First-principles data

With GGA-PBE, we obtain for cubic SrTiO3 in Pm-3m (at 3 GPa) an a-axis length of 3.919 Å, a volumetric mass density of 5.062 g/cm³, a ⟨dNN⟩ of 2.122 Å and an average Ti-site bond length (6 nearest neighbors) of 1.959 Å. When SrTiO3 (Pm-3m) at ambient pressure is measured, a = 3.905 Å. When SrTiO3 (isometric, Pm-3m) at ambient pressure is measured, the density is 5.13 g/cm³ (single crystal).
Calculations on tetragonal CdTi2 in I4/mmm with PET-OMAD-S (machine-learned potential) (remark: without LO-TO splitting) yield a maximum zone-center phonon frequency (no LO-TO splitting) of 286 cm^-1.
With TPSS, we obtain for monoclinic AlLuLa2O6 in C2/m (ε = +1.6% along [001], all other strain components zero) a hole effective mass (harmonic mean over directions) of 1.314 m_e.
Calculations on Cu12AlZnBi2 in P-6m2 (-2.4% uniaxial strain along [11-20], other dimensions held) with GGA-PBEsol yield an average DOS within approximately ±0.4 eV of the Fermi level of 0.312 states/eV per atom, an energy difference ΔE with respect to the unstrained lattice of 3.680 meV atom⁻¹ and a stress along the uniaxial loading direction (positive for tension) of -3.841 GPa.